{"compound": "α-cristobalite SiO2(101) with 4.9 single silanols per nm²", "system": "band of the Si-O stretch of OH bonded to Si (mixed with the bend of OH bonded to Si; motion of the slab's own bonds; 3 modes per cell) at the reacting site before the step O-H* + SiPh(OMe)3 → O-SiPh(OMe)2* + MeOH, 1.6 nm² cell", "method": "GGA-PBEsol", "remark": "such values missed their lab check in r2SCAN+rVV10", "harmonic freq. (intensity-weighted avg.) [cm⁻¹]": 893}
{"compound": "otherwise hydrogen-covered silicon (110) face", "system": "band of the bend of SiH bonded to Ge and two Si (2 modes per cell) at the reacting site after the step SiH4(g) → SiH3* + H* (at two bonded surface atoms (bare Ge and bare Ge)), A_cell = 1.3 nm²", "method": "rev-vdW-DF2", "remark": "the product may have lower forms", "harmonic freq. (intensity-weighted avg.) [cm⁻¹]": 606}
{"compound": "m-hafnium dioxide", "system": "H_{i}–Sn_{Hf} center, charge -1, C1 symmetry, local vibrational mode: the highest of 3", "method": "r2SCAN meta-GGA", "wave number within the harmonic approximation [cm⁻¹]": 1451, "harmonic LVM frequency ω after D-for-H substitution at the defect [cm⁻¹]": 1042}
{"compound": "β-Si3N4(0001) with 6.0 NH2 and 6.0 NH per nm²", "system": "band of the scissor of NH2 bonded to Si (mixed with the antisymmetric deformation of CH3 bonded to N; one mode per cell) at the reacting site after the step N-H* + SiMe2(NMe2)2 → N-SiMe2(NMe2)* + HNMe2, 1.5 nm² cell", "method": "rev-vdW-DF2", "remark": "such values missed their lab check in r2SCAN+rVV10; the product may have lower forms", "wave number (harmonic) [cm⁻¹]": 1488}